Computed values

TaN(10-10) surface (#194), d_slab = 7.6 Å
functional: PBE
vacuum work function: 4.32 eV
observed: TaN (phase not stated): work function = 4.3 eV (film, approximate, gate metal)

MnP-type PtGe (Pnma), (010) surface, 5.5 Å film
functional: PBEsol
vacuum work function: 4.77 eV

TaWS₄ (#8), two-dimensional crystal, 2-layer
functional: rev-vdW-DF2
vacuum work function: 5.94 eV

WC(001) surface (#63), d_slab = 8.9 Å
functional: PBEsol
vacuum work function: 4.72 eV
observed: WC (P-6m2): work function = 4.3 eV

Ag2F (P-3m1), (10-10) surface, 12.5 Å film
functional: PBE
vacuum work function: 4.97 eV

LaCI, neutral V_La in a sheet, 24-atom supercell
functional: PBEsol
remark: doubtful
vacuum work function: 5.31 eV

NiGa₂S₄, two-dimensional crystal
functional: PBEsol
vacuum work function: 4.29 eV

RuCoGeSi(100) surface (#4), d_slab = 13.9 Å
functional: PBEsol
vacuum work function: 4.41 eV